{"compound": "bare Si0.5Ge0.5(100), with buckled dimers (p(2×2))", "system": "etch step (*Ge)2(*SiF)GeF → the surface without it + GeF2(g) (GeF2 leaving, with its neighbour's F; once the site has reacted with 1 F2), 1.22 nm² cell", "method": "rev-vdW-DF2//r²SCAN+rVV10", "remark": "not checked against measurements; for the first to leave a perfect terrace; it's only for a move to another site; one random arrangement of the alloy; other bonds change too", "reaction energy (to the adsorbed products, before desorption) [eV]": 2.98}
{"compound": "bare α-Al2O3(0001)", "system": "one impact of a neutral 25 eV Ar atom, incident along the normal, aimed at a point 0.1 Å from the highest Al atom, on a line that passes 0.10 Å from Al at the top and 1.61 Å from O 0.1 Å below the top, slab at 0 K, at the moment of the greatest force on the projectile", "method": "DFT (r2SCAN)", "remark": "not checked against measurements; one trajectory, not a mean", "potential energy (relative to the slab at rest and the projectile far away) [eV]": 12.54}
{"compound": "NH2/H-terminated GaN(10-10) (one NH2 on each top-layer Ga, one H on each top-layer N)", "system": "Cl atom (bonded to Hf; accepting an H bond from N; one of 2 alike) of intact adsorbed HfCl4, 1.01 nm⁻² coverage", "method": "HSE06 ΔSCF on r²SCAN+rVV10 geometries", "remark": "not checked against measurements", "core-level Cl 2p3/2 binding-energy shift (relative to Cl bonded to Hf in gaseous HfCl4) [eV]": -3.41}
{"compound": "Al3Ir", "space_group": "P6_3/mmc", "system": "self-supporting film (orientation (11-20), thickness 0.64 nm), 3-atomic-layer-thick film", "method": "DFT (r2SCAN)", "relaxed interlayer spacing (layers 1 and 2 from the top) [Å]": 2.147, "relaxed interlayer spacing (layers 2 and 3 from the top) [Å]": 2.147}
{"compound": "H:GaP(001)-2×2", "system": "reaction Ga(C2H5)3(g) + H* → Ga(C2H5)2* + C2H6(g) (exchange with a surface group; the molecule's C atom bonds to the surface group's H atom, and the rest of the molecule stays on the surface) at a surface P atom, 1 H atom per dimer, A_cell = 1.18 nm²", "method": "HSE06-D3(BJ)//r²SCAN+rVV10", "remark": "not checked against measurements; includes a rearrangement after desorption", "desorption energy of the gaseous product [eV]": -0.05}
{"compound": "bare m-HfO2(-111)", "system": "band of the skeletal bend at N bonded to two C and Hf (mixed with the Hf-N stretch of N bonded to two C and Hf; rock of CH3 bonded to N; the higher in wavenumber of 2 such; one mode per cell) at the reacting site after the step SiMe2(NMe2)2 → SiMe2(NMe2)* + NMe2*, simulation cell of 1.3 nm²", "method": "rev-vdW-DF2", "remark": "such values missed their lab check in r2SCAN+rVV10; the product may have lower forms", "harmonic wavenumber [cm-1]": 519}
{"compound": "Sr,Ta co-doped antipolar orthorhombic Pbca ZrO2 with 6.25% Sr and 12.5% Ta on the cation sites", "system": "cell and ions relaxed to zero stress, single Zr26Ta4Sr2O64 SQS cell", "method": "r²SCAN+rVV10", "mean Bader charge of Ta [e]": 3.03, "mean Bader charge of Zr [e]": 2.69, "mean Bader charge of Sr [e]": 1.59, "mean Bader charge of O [e]": -1.33}
{"compound": "HF-induced splitting of Hf(OH)F2-OHf(OH)3 (HfO2 model cluster) at its Hf–O bond with H3O⁺ as co-reactant under aqueous conditions", "system": "3 additional explicit water molecules, 1 M pre-associated etchant, alternative to the lowest pathway found, incoming group binds to the metal first", "method": "LC-ωPBE-D3(BJ)/SMD//B3LYP-D4", "remark": "this method missed its lab check; a structure keeps a stray imaginary mode; the metal has fewer neighbors than in many solids, so may react far more easily than its film; the metal may hold too few waters; ωB97M-V's barriers on metals are below measured ones; forms with a further bridge, which can be much lower, were left out", "Gibbs energy barrier at 25 °C (largest rise from the reactants or any minimum reached first) [kJ/mol]": 64.1}
{"compound": "hexagonal La2O3", "space_group": "P-3m1", "system": "Al on La's site next to a vacancy of O, charge -1, at a 4-fold site of O, C1 but nearly Cs symmetry", "method": "PBEsol at r²SCAN's lattice", "mean distance from Al to 3 O neighbours (for the defect's Al) [Å]": 1.867}
{"compound": "ring-opening step cyclo[CCH(O)CH2CH2CCHCHCH]* -> CHCHCCH(O)CH2CH2CCH* on the Rh(100) surface", "method": "harmonic transition-state theory on r²SCAN+rVV10//rev-vdW-DF2", "remark": "the same calculation in rev-vdW-DF2 missed its lab check on barriers", "log10 of the forward rate constant in s⁻¹ (200 °C)": 5.2, "log10 of the forward rate constant in s⁻¹ (300 °C)": 6.6, "log10 of the forward rate constant in s⁻¹ (400 °C)": 7.6, "log10 of the backward rate constant in s⁻¹ (300 °C)": 0.7}
{"compound": "amorphous Al2O3 on an amorphous InGaZn4O7 substrate", "system": "Zn atom (bonded to 3 O at 1.94 to 2.05 Å and 1 N at 2.21 Å; bonded to the added N; 0.3 Å into the amorphous InGaZn4O7 from the interface) at an O vacancy with 2 N in place of 2 O beside it (charge +5; spin moment 1 μB; 0.9 Å into the amorphous Al2O3 from the interface) in a stack", "method": "r²SCAN ΔSCF on HSE06 geometries", "remark": "atoms' shifts narrowly missed their lab check; one small model of the interface; the mean of any spin-split line; includes a wider rearrangement of the stack; atoms move off their sites", "core-level Zn 2p binding-energy shift (relative to the mean line inside the amorphous InGaZn4O7 without the defect) [eV]": 1.64}
{"compound": "Si30B8O72 model of borosilicate glass with four B for every 15 Si", "system": "reaction Si-O + H2 → Si-H + H-O of one molecule with one Si-O bond, min. found across such bonds", "method": "r²SCAN+rVV10", "remark": "barely checked against measurements; the glass is a bond-switching model; probably about 0.2 eV too low, to judge by coupled cluster on molecules", "transition-state energy (relative to the free gas and the empty glass) [eV]": 2.11}
{"compound": "ZnO, layered hexagonal, buckling suppressed by constraint, Si dopant on 4.17% and compensating V_cation on 4.17% of cation sites", "system": "cell and ions relaxed to zero stress, single Zn44Si2O48 SQS cell", "method": "DFT-LDA", "remark": "not checked against measurements", "energy relative to the wurtzite phase [meV per formula unit]": 104.5}
{"compound": "gaseous RhH(GeH3)Cl3", "method": "ωB97X-D3(BJ)", "remark": "a species has a lower, rearranged form", "dipole moment [D]": 3.32}
{"compound": "amorphous InGaZnO4 with 6.9 OH per nm²", "system": "reaction O-H* + Sn(OMe)4 → O-Sn(OMe)3* + MeOH (first ligand exchange), 1.16 nm² cell", "method": "RPBE//r²SCAN+rVV10", "remark": "r2SCAN+rVV10 missed its lab check on barriers; one patch of a glass that a learned potential made", "activation barrier (from the adsorbed state) [eV]": 0.67, "transition-state energy (relative to the separated reactants) [eV]": 0.24, "reverse barrier (from the adsorbed products) [eV]": 0.34, "overall barrier (largest rise from any state to a later one, desorption included) [eV]": 0.67}
{"compound": "ordered Hf0.5Zr0.5O2", "space_group": "Pc", "system": "Zr-site Al adjacent to Hf-site Ta, ferroelectric orthorhombic phase with alternating (001) planes of Hf and Zr, q = 0", "method": "DFT (r2SCAN)", "remark": "such values missed their lab check", "initial-state O 1s binding-energy shift from the perfect crystal (one atom 1.3 Å from the defect's centre) [eV]": -0.09, "initial-state O 1s binding-energy shift from the perfect crystal (one atom 1.7 Å from the defect's centre) [eV]": -0.30, "initial-state O 1s binding-energy shift from the perfect crystal (one atom 2.3 Å from the defect's centre) [eV]": 0.29, "initial-state O 1s binding-energy shift from the perfect crystal (one atom 2.5 Å from the defect's centre) [eV]": -0.29, "initial-state O 1s binding-energy shift from the perfect crystal (one atom 2.6 Å from the defect's centre, the lower in value of 2 sorts there) [eV]": -0.41, "initial-state O 1s binding-energy shift from the perfect crystal (one atom 2.6 Å from the defect's centre, the higher in value of 2 sorts there) [eV]": 0.50}